{"formula": "RbTiSe3", "sg": "P-1, No. 2", "xc": "r2SCAN+rVV10", "hole effective mass at 18° from the normal to the ab plane [m_e]": 0.50, "effective hole mass along a direction 10 degrees from the crystallographic b axis [m_e]": 1.2, "hole effective mass at 22° from [11−1] [m_e]": 9.1}
{"formula": "Ba3NiOs2O9", "sg": "P-3m1, No. 164", "xc": "r2SCAN+U", "hole eff. mass (ab plane) [m_e]": 2.2, "hole effective mass along the c axis [m_e]": 44}
{"formula": "K2Y2NpS6", "sg": "C2/m, No. 12", "xc": "r2SCAN+rVV10", "mh* along a [m_e]": 3.8, "hole effective mass along b [m_e]": 33}
{"formula": "C20H16N14Ni", "sg": "P-1", "xc": "r2SCAN+rVV10", "mh* along a [m_e]": 26}
{"formula": "NaMo3O8", "sg": "C2/m, No. 12", "xc": "r2SCAN+U", "mh* along a [m_e]": 2.6, "hole effective mass along b [m_e]": 6.0}
{"formula": "NaCa2GaF8", "sg": "Cmmm, No. 65", "xc": "r2SCAN meta-GGA", "mh* along a [m_e]": 7.3, "hole effective mass along b [m_e]": 21}
{"formula": "rhombohedral lanthanum oxyfluoride", "xc": "r2SCAN meta-GGA", "hole eff. mass (ab plane) [m_e]": 1.5}
{"formula": "BaSr2Y2Cu2PtO10", "sg": "Cm, No. 8", "xc": "r2SCAN meta-GGA", "hole effective mass along b [m_e]": 3.2, "hole effective mass mh* at 6° from [100] [m_e]": 5.6, "hole effective mass at 6° from the normal to the ab plane [m_e]": 48}
{"formula": "KTl3In2Cl6", "sg": "C2/m, No. 12", "xc": "r2SCAN+rVV10", "hole effective mass along [10−1] [m_e]": 0.52, "hole effective mass along [101] [m_e]": 0.78, "hole effective mass along b [m_e]": 1.2}
{"formula": "Cs2RaP2O6", "sg": "R-3m, No. 166", "xc": "r2SCAN meta-GGA", "hole eff. mass (ab plane) [m_e]": 2.0, "hole effective mass along the c axis [m_e]": 1.3}
{"formula": "NaCuHfS3", "sg": "P21/m", "xc": "r2SCAN meta-GGA", "hole effective mass along b [m_e]": 0.44, "hole effective mass at 2° from [101] [m_e]": 2.6, "hole effective mass at 7° from [10−1] [m_e]": 50}
{"formula": "PbCePa2O8", "sg": "I-4m2", "xc": "r2SCAN meta-GGA", "hole eff. mass (ab plane) [m_e]": 0.81, "hole effective mass along the c axis [m_e]": 6.9}
{"formula": "C7H6BNO2", "sg": "P2_1/c, No. 14", "xc": "r2SCAN+rVV10", "mh* along a [m_e]": 0.85, "hole effective mass along the c axis [m_e]": 35}
{"formula": "Ba2Ga3Te6O16F5", "sg": "P4/mbm", "xc": "r2SCAN meta-GGA", "hole eff. mass (ab plane) [m_e]": 3.1, "hole effective mass along the c axis [m_e]": 40}
{"formula": "KMo2S4", "sg": "P2, No. 3", "xc": "r2SCAN meta-GGA", "mh* along a [m_e]": 0.87, "hole effective mass along b [m_e]": 3.2}
{"formula": "RhSeF", "sg": "C2/m", "xc": "r2SCAN+rVV10", "hole effective mass along b [m_e]": 2.3, "mh* along a [m_e]": 3.4, "out-of-plane hole effective mass (⊥ ab) [m_e]": 6.1}